First-principles data

According to DFT (PBEsol), a (100) film of MgPSn (film thickness ~9 Å, plane indexed on the ordered lattice, Cd replacing the outermost Mg atoms) has a work function φ of 4.03 eV.